{"formula": "orthorhombic Ga₂AlAs₃", "sg": "No. 36", "xc": "DFT-PBEsol", "incompressibility [GPa]": 70}
{"formula": "orthorhombic SrLaNaSSe₂", "sg": "No. 63", "xc": "DFT-PBEsol", "incompressibility [GPa]": 42}
{"formula": "InFeB2O6", "sg": "R-3", "xc": "DFT-PBEsol", "remark": "not the ground state", "incompressibility [GPa]": 174}
{"formula": "tetragonal TaNi₆Tl", "sg": "No. 123", "xc": "DFT-PBEsol", "incompressibility [GPa]": 202}